{"formula": "β-gallium(III) oxide", "sg": "C2/m", "case": "Li(i) defect, in the lowest form on its migration path", "xc": "r2SCAN", "remark": "not checked against measurements", "lowest diagonal component of the elastic dipole tensor in its principal axes, for charge state +1 and a Fermi level at the valence band edge (positive if it swells the crystal) [eV]": 1.3, "middle principal elastic dipole moment at charge +1, Fermi level at VBM (sign convention: positive expands the crystal) [eV]": 5.0, "largest principal value of the elastic dipole tensor in charge state +1 with the Fermi level at the VBM (positive for lattice expansion) [eV]": 11.0}
{"formula": "HfO2 (hafnia)", "sg": "Pca2_1", "case": "Li(i) defect, in the lowest form on its migration path", "xc": "r2SCAN", "remark": "not checked against measurements", "lowest diagonal component of the elastic dipole tensor in its principal axes, for charge state +1 and a Fermi level at the valence band edge (positive if it swells the crystal) [eV]": 3.1, "middle principal elastic dipole moment at charge +1, Fermi level at VBM (sign convention: positive expands the crystal) [eV]": 4.5, "largest principal value of the elastic dipole tensor in charge state +1 with the Fermi level at the VBM (positive for lattice expansion) [eV]": 11.6}
{"formula": "AlN (aluminum nitride)", "case": "C(N)–O(N) pair, in its lowest form at each charge", "xc": "r2SCAN", "remark": "the pair may not be bound; not checked against measurements", "lowest diagonal component of the elastic dipole tensor in its principal axes, for charge state +2 and a Fermi level at the valence band edge (positive if it swells the crystal) [eV]": -2.5, "middle principal elastic dipole moment at charge +2, Fermi level at VBM (sign convention: positive expands the crystal) [eV]": 3.2, "largest principal value of the elastic dipole tensor in charge state +2 with the Fermi level at the VBM (positive for lattice expansion) [eV]": 14.5}
{"formula": "InP (indium(III) phosphide)", "case": "O(P)–P(In) pair, in its lowest form at each charge", "xc": "HSE06", "lowest diagonal component of the elastic dipole tensor in its principal axes, for charge state +1 and a Fermi level at the valence band edge (positive if it swells the crystal) [eV]": -18.2, "middle principal elastic dipole moment at charge +1, Fermi level at VBM (sign convention: positive expands the crystal) [eV]": -18.2, "largest principal value of the elastic dipole tensor in charge state +1 with the Fermi level at the VBM (positive for lattice expansion) [eV]": 2.2}
{"formula": "HfZrO4 (HZO)", "sg": "Pc", "case": "Zn(i) defect, an ordered alloy, in the lowest form on its migration path", "xc": "PBEsol", "remark": "a rival form or path lies close; not checked against measurements", "lowest diagonal component of the elastic dipole tensor in its principal axes, for charge state +2 and a Fermi level at the valence band edge (positive if it swells the crystal) [eV]": 10.7, "middle principal elastic dipole moment at charge +2, Fermi level at VBM (sign convention: positive expands the crystal) [eV]": 11.7, "largest principal value of the elastic dipole tensor in charge state +2 with the Fermi level at the VBM (positive for lattice expansion) [eV]": 22.3}
{"formula": "CuAu-I ordered InGaAs2", "sg": "P-4m2", "case": "Ga(As) defect, an ordered alloy, in its lowest form at each charge", "xc": "DD-r2SCAN", "remark": "not checked against measurements", "algebraically smallest eigenvalue of Pij, the elastic dipole tensor, in the 0 charge state (positive if the crystal expands) [eV]": -9.9, "intermediate eigenvalue of the elastic dipole tensor in charge state 0 (positive for lattice expansion) [eV]": 5.2, "highest principal component of the elastic dipole tensor, P_max (charge state 0, positive for expansion of the host) [eV]": 6.6}
{"formula": "theta-CuAl2", "sg": "I4/mcm", "case": "Ge on Cu's site", "xc": "RPBE", "remark": "not checked against measurements", "P_min, lowest principal value of the elastic dipole tensor Pij (P > 0 for expansion) [eV]": 3.7, "intermediate principal elastic dipole component (sign convention: positive = expansive) [eV]": 3.7, "maximum eigenvalue of the elastic dipole tensor Pij (positive = expansive) [eV]": 7.2}
{"formula": "BN (boron nitride)", "sg": "F-43m", "case": "H(i) defect, in its lowest form at each charge", "xc": "HSE06", "remark": "not checked against measurements", "lowest diagonal component of the elastic dipole tensor in its principal axes, for charge state +1 and a Fermi level at the valence band edge (positive if it swells the crystal) [eV]": 3.4, "middle principal elastic dipole moment at charge +1, Fermi level at VBM (sign convention: positive expands the crystal) [eV]": 5.6, "largest principal value of the elastic dipole tensor in charge state +1 with the Fermi level at the VBM (positive for lattice expansion) [eV]": 21.2}
{"formula": "wurtzite ZnO", "sg": "P63mc", "case": "Ni on Zn's site, in its lowest form at each charge", "xc": "HSE06", "remark": "not checked against measurements", "lowest diagonal component of the elastic dipole tensor in its principal axes, for charge state +1 and a Fermi level at the valence band edge (positive if it swells the crystal) [eV]": -0.5, "middle principal elastic dipole moment at charge +1, Fermi level at VBM (sign convention: positive expands the crystal) [eV]": 0.6, "largest principal value of the elastic dipole tensor in charge state +1 with the Fermi level at the VBM (positive for lattice expansion) [eV]": 0.6}
{"formula": "α-quartz silicon dioxide", "case": "Y(Si) defect, in its lowest form at each charge", "xc": "HSE06", "remark": "not checked against measurements", "lowest diagonal component of the elastic dipole tensor in its principal axes, for charge state -1 and a Fermi level at the valence band edge (positive if it swells the crystal) [eV]": -0.4, "middle principal elastic dipole moment at charge -1, Fermi level at VBM (sign convention: positive expands the crystal) [eV]": 5.5, "largest principal value of the elastic dipole tensor in charge state -1 with the Fermi level at the VBM (positive for lattice expansion) [eV]": 14.1}
{"formula": "4H-silicon carbide", "sg": "P6_3mc", "case": "F(C) defect, in its lowest form at each charge", "xc": "HSE06", "remark": "not checked against measurements", "algebraically smallest eigenvalue of Pij, the elastic dipole tensor, in the 0 charge state (positive if the crystal expands) [eV]": -6.3, "intermediate eigenvalue of the elastic dipole tensor in charge state 0 (positive for lattice expansion) [eV]": 12.2, "highest principal component of the elastic dipole tensor, P_max (charge state 0, positive for expansion of the host) [eV]": 20.2}
{"formula": "wurtzite GaN", "sg": "P63mc", "case": "Fe on Ga's site, in its lowest form at each charge", "xc": "r2SCAN", "remark": "not checked against measurements", "algebraically smallest eigenvalue of Pij, the elastic dipole tensor, in the 0 charge state (positive if the crystal expands) [eV]": 0.9, "intermediate eigenvalue of the elastic dipole tensor in charge state 0 (positive for lattice expansion) [eV]": 1.2, "highest principal component of the elastic dipole tensor, P_max (charge state 0, positive for expansion of the host) [eV]": 1.2}
{"formula": "hafnon (hafnium orthosilicate)", "case": "B(Si)–H(i) pair, in its lowest form at each charge", "xc": "DD-r2SCAN", "remark": "the pair may not be bound; not checked against measurements", "lowest diagonal component of the elastic dipole tensor in its principal axes, for charge state -2 and a Fermi level at the valence band edge (positive if it swells the crystal) [eV]": 0.5, "middle principal elastic dipole moment at charge -2, Fermi level at VBM (sign convention: positive expands the crystal) [eV]": 3.3, "largest principal value of the elastic dipole tensor in charge state -2 with the Fermi level at the VBM (positive for lattice expansion) [eV]": 12.6}
{"formula": "α-quartz GeO2", "sg": "P3121", "case": "interstitial F, in the lowest form on its migration path", "xc": "HSE06", "remark": "a rival form or path lies close; not checked against measurements", "lowest diagonal component of the elastic dipole tensor in its principal axes, for charge state -1 and a Fermi level at the valence band edge (positive if it swells the crystal) [eV]": 0.2, "middle principal elastic dipole moment at charge -1, Fermi level at VBM (sign convention: positive expands the crystal) [eV]": 3.1, "largest principal value of the elastic dipole tensor in charge state -1 with the Fermi level at the VBM (positive for lattice expansion) [eV]": 5.3}
{"formula": "GaP (gallium(III) phosphide)", "case": "V(Ga)–H(i) pair, in its lowest form at each charge", "xc": "r2SCAN", "remark": "not checked against measurements", "lowest diagonal component of the elastic dipole tensor in its principal axes, for charge state -1 and a Fermi level at the valence band edge (positive if it swells the crystal) [eV]": -6.2, "middle principal elastic dipole moment at charge -1, Fermi level at VBM (sign convention: positive expands the crystal) [eV]": -2.2, "largest principal value of the elastic dipole tensor in charge state -1 with the Fermi level at the VBM (positive for lattice expansion) [eV]": -0.5}
{"formula": "β-silicon nitride", "case": "Mg(Si)–V(N) pair, in its lowest form at each charge", "xc": "HSE06", "remark": "not checked against measurements", "lowest diagonal component of the elastic dipole tensor in its principal axes, for charge state -1 and a Fermi level at the valence band edge (positive if it swells the crystal) [eV]": -2.0, "middle principal elastic dipole moment at charge -1, Fermi level at VBM (sign convention: positive expands the crystal) [eV]": 6.5, "largest principal value of the elastic dipole tensor in charge state -1 with the Fermi level at the VBM (positive for lattice expansion) [eV]": 11.4}
{"formula": "sinoite (disilicon dinitride oxide)", "case": "F(O)–H(i) pair, in its lowest form at each charge", "xc": "HSE06", "remark": "not checked against measurements", "lowest diagonal component of the elastic dipole tensor in its principal axes, for charge state -2 and a Fermi level at the valence band edge (positive if it swells the crystal) [eV]": -7.1, "middle principal elastic dipole moment at charge -2, Fermi level at VBM (sign convention: positive expands the crystal) [eV]": 4.7, "largest principal value of the elastic dipole tensor in charge state -2 with the Fermi level at the VBM (positive for lattice expansion) [eV]": 9.6}
{"formula": "InGaZnO4 (IGZO)", "sg": "P2/m", "case": "Rh(Ga) defect, with its cations ordered, in its lowest form at each charge", "xc": "DD-r2SCAN", "remark": "the supercell may bias an open shell's anisotropy; not checked against measurements", "lowest diagonal component of the elastic dipole tensor in its principal axes, for charge state +1 and a Fermi level at the valence band edge (positive if it swells the crystal) [eV]": 2.9, "middle principal elastic dipole moment at charge +1, Fermi level at VBM (sign convention: positive expands the crystal) [eV]": 6.9, "largest principal value of the elastic dipole tensor in charge state +1 with the Fermi level at the VBM (positive for lattice expansion) [eV]": 7.8}
{"formula": "diamond cubic Si", "sg": "Fd-3m", "case": "interstitial C next to interstitial H, in its lowest form at each charge", "xc": "DD-r2SCAN", "algebraically smallest eigenvalue of Pij, the elastic dipole tensor, in the 0 charge state (positive if the crystal expands) [eV]": -3.8, "intermediate eigenvalue of the elastic dipole tensor in charge state 0 (positive for lattice expansion) [eV]": 5.6, "highest principal component of the elastic dipole tensor, P_max (charge state 0, positive for expansion of the host) [eV]": 15.7}
{"formula": "MgO (magnesia)", "case": "N(O) defect, in its lowest form at each charge", "xc": "r2SCAN", "remark": "the supercell may bias an open shell's anisotropy; not checked against measurements", "lowest diagonal component of the elastic dipole tensor in its principal axes, for charge state +1 and a Fermi level at the valence band edge (positive if it swells the crystal) [eV]": 2.0, "middle principal elastic dipole moment at charge +1, Fermi level at VBM (sign convention: positive expands the crystal) [eV]": 2.0, "largest principal value of the elastic dipole tensor in charge state +1 with the Fermi level at the VBM (positive for lattice expansion) [eV]": 9.2}
{"formula": "GaAs (gallium(III) arsenide)", "case": "H(i) defect, in the lowest form on its migration path", "xc": "HSE06", "remark": "the same calculation in r2SCAN missed its lab check", "lowest diagonal component of the elastic dipole tensor in its principal axes, for charge state -1 and a Fermi level at the valence band edge (positive if it swells the crystal) [eV]": 0.8, "middle principal elastic dipole moment at charge -1, Fermi level at VBM (sign convention: positive expands the crystal) [eV]": 1.7, "largest principal value of the elastic dipole tensor in charge state -1 with the Fermi level at the VBM (positive for lattice expansion) [eV]": 1.7}
{"formula": "diamond (carbon)", "case": "Al(C)–B(C) pair, in its lowest form at each charge", "xc": "HSE06", "lowest diagonal component of the elastic dipole tensor in its principal axes, for charge state -1 and a Fermi level at the valence band edge (positive if it swells the crystal) [eV]": 25.3, "middle principal elastic dipole moment at charge -1, Fermi level at VBM (sign convention: positive expands the crystal) [eV]": 37.6, "largest principal value of the elastic dipole tensor in charge state -1 with the Fermi level at the VBM (positive for lattice expansion) [eV]": 37.6}
{"formula": "rutile stannic oxide", "case": "F(O)–V(O) pair, in its lowest form at each charge", "xc": "HSE06", "remark": "the pair may not be bound; not checked against measurements", "lowest diagonal component of the elastic dipole tensor in its principal axes, for charge state +3 and a Fermi level at the valence band edge (positive if it swells the crystal) [eV]": -13.1, "middle principal elastic dipole moment at charge +3, Fermi level at VBM (sign convention: positive expands the crystal) [eV]": 9.6, "largest principal value of the elastic dipole tensor in charge state +3 with the Fermi level at the VBM (positive for lattice expansion) [eV]": 17.0}
{"formula": "B20 CoSi", "sg": "P213", "case": "In on Si's site", "xc": "RPBE", "remark": "not checked against measurements", "P_min, lowest principal value of the elastic dipole tensor Pij (P > 0 for expansion) [eV]": 12.3, "intermediate principal elastic dipole component (sign convention: positive = expansive) [eV]": 12.3, "maximum eigenvalue of the elastic dipole tensor Pij (positive = expansive) [eV]": 18.0}
{"formula": "hcp cobalt", "case": "B(i) defect, in the lowest form on its migration path", "xc": "PBEsol", "remark": "the same calculation in RPBE missed its lab check", "P_min, lowest principal value of the elastic dipole tensor Pij (P > 0 for expansion) [eV]": 11.0, "intermediate principal elastic dipole component (sign convention: positive = expansive) [eV]": 11.0, "maximum eigenvalue of the elastic dipole tensor Pij (positive = expansive) [eV]": 12.5}
{"formula": "anatase (titania)", "case": "vanadium dopant on a titanium site, in its lowest form at each charge", "xc": "DD-r2SCAN", "remark": "the supercell may bias an open shell's anisotropy; not checked against measurements", "algebraically smallest eigenvalue of Pij, the elastic dipole tensor, in the 0 charge state (positive if the crystal expands) [eV]": -3.3, "intermediate eigenvalue of the elastic dipole tensor in charge state 0 (positive for lattice expansion) [eV]": -1.3, "highest principal component of the elastic dipole tensor, P_max (charge state 0, positive for expansion of the host) [eV]": 0.4}
{"formula": "hexagonal La2O3", "sg": "P-3m1", "case": "interstitial In, in the lowest form on its migration path", "xc": "r2SCAN", "remark": "a rival form or path lies close; not checked against measurements", "lowest diagonal component of the elastic dipole tensor in its principal axes, for charge state +1 and a Fermi level at the valence band edge (positive if it swells the crystal) [eV]": 13.7, "middle principal elastic dipole moment at charge +1, Fermi level at VBM (sign convention: positive expands the crystal) [eV]": 17.5, "largest principal value of the elastic dipole tensor in charge state +1 with the Fermi level at the VBM (positive for lattice expansion) [eV]": 21.6}
{"formula": "rhombohedral LAO", "sg": "R-3c", "case": "F(O)–H(i) pair, in its lowest form at each charge", "xc": "r2SCAN", "remark": "rough, as the host's stress is far from linear; not checked against measurements", "algebraically smallest eigenvalue of Pij, the elastic dipole tensor, in the 0 charge state (positive if the crystal expands) [eV]": -0.1, "intermediate eigenvalue of the elastic dipole tensor in charge state 0 (positive for lattice expansion) [eV]": 7.7, "highest principal component of the elastic dipole tensor, P_max (charge state 0, positive for expansion of the host) [eV]": 24.5}
{"formula": "L12 scandium trialuminide", "case": "Hf(Al) defect", "xc": "RPBE", "remark": "not checked against measurements", "P_min, lowest principal value of the elastic dipole tensor Pij (P > 0 for expansion) [eV]": 5.7, "intermediate principal elastic dipole component (sign convention: positive = expansive) [eV]": 5.7, "maximum eigenvalue of the elastic dipole tensor Pij (positive = expansive) [eV]": 8.2}
{"formula": "Nb (niobium metal)", "case": "Ga(Nb)–V(Nb) pair, in the lowest form on its migration path", "xc": "r2SCAN", "remark": "the same calculation in PBEsol missed its lab check", "P_min, lowest principal value of the elastic dipole tensor Pij (P > 0 for expansion) [eV]": -13.4, "intermediate principal elastic dipole component (sign convention: positive = expansive) [eV]": -13.4, "maximum eigenvalue of the elastic dipole tensor Pij (positive = expansive) [eV]": -10.4}
{"formula": "monoclinic zirconium dioxide", "case": "V(O)–V(O) pair, in its lowest form at each charge", "xc": "r2SCAN", "remark": "the supercell may bias an open shell's anisotropy; not checked against measurements", "lowest diagonal component of the elastic dipole tensor in its principal axes, for charge state +1 and a Fermi level at the valence band edge (positive if it swells the crystal) [eV]": -4.6, "middle principal elastic dipole moment at charge +1, Fermi level at VBM (sign convention: positive expands the crystal) [eV]": -3.5, "largest principal value of the elastic dipole tensor in charge state +1 with the Fermi level at the VBM (positive for lattice expansion) [eV]": 0.2}
{"formula": "α-aluminum oxide", "case": "O(i) defect, in its lowest form at each charge", "xc": "r2SCAN", "remark": "not checked against measurements", "algebraically smallest eigenvalue of Pij, the elastic dipole tensor, in the 0 charge state (positive if the crystal expands) [eV]": 9.6, "intermediate eigenvalue of the elastic dipole tensor in charge state 0 (positive for lattice expansion) [eV]": 10.6, "highest principal component of the elastic dipole tensor, P_max (charge state 0, positive for expansion of the host) [eV]": 17.0}